Task: estimate the r2SCAN+rVV10 result for the reaction N (adatom) + P (top layer) → N (top layer) + P (adatom) (incorporation of an adatom) on bare InP(110) surface (1.47 nm² simulation cell) (remark: not checked against measurements; includes a rearrangement of the surface).
Answer: incorporation energy (negative if favourable) 0.32 eV

Task: estimate the HSE06-D3(BJ)//r2SCAN+rVV10 result for the reaction Ga (adatom) + As (top layer) → Ga (top layer) + As (adatom) (incorporation of an adatom) on clean Si(001)-2×1, with its top layer of As (2.36 nm² cell) (remark: not checked against measurements).
Answer: incorporation energy (negative if favourable) 0.25 eV

Task: estimate the HSE06-D3(BJ)//r2SCAN+rVV10 result for the reaction Be (adatom) + In (top layer) → Be (top layer) + In (adatom) (incorporation of an adatom) on bare InAs(110) surface (1.57 nm² simulation cell) (remark: not checked against measurements).
Answer: incorporation energy (negative if favourable) -1.82 eV

Task: estimate the HSE06-D3(BJ)//r2SCAN+rVV10 result for the reaction Sb (adatom) + As (top layer) → Sb (top layer) + As (adatom) (incorporation of an adatom) on bare GaAs(110) surface (1.35 nm² simulation cell) (remark: not checked against measurements).
Answer: incorporation energy (negative if favourable) 0.46 eV